Simulation summary

Task: estimate the HSE06@PBE result for HfZrSn2S8 (C2/m) (under biaxial strain of -2.4% in the (001) plane).
Answer: calculated band gap 1.08 eV

Q: What does r²SCAN+rVV10 give for C26H10F4S4 (P21/c) (at 1.5 GPa)?
A: The calculated band gap is 2.03 eV.

Task: estimate the MGGAC result for Ca2ScRuO6 (C2/m).
Answer: calculated band gap 0.93 eV

Q: What does HSE give for Ga4Al3P2As5 (Imm2) (at 1 GPa)?
A: The calculated band gap is 2.08 eV.

Task: estimate the HSE12s result for Fe7Pd (I4/mmm).
Answer: calculated band gap 0.00 eV

Q: What does r²SCAN+rVV10+SOC give for LaY3Zn3Ga (R-3m) (R-3m configuration, 50% heteroatomic pairs)?
A: The calculated band gap is 0.00 eV.

Q: What does HSE give for Ba3PtPd8 (R-3m) (lattice fixed to that of Ca3PtPd8)?
A: The calculated band gap is 0.00 eV.

Task: estimate the HSE result for BaHfAs2 (P63/mmc).
Answer: calculated band gap 0.00 eV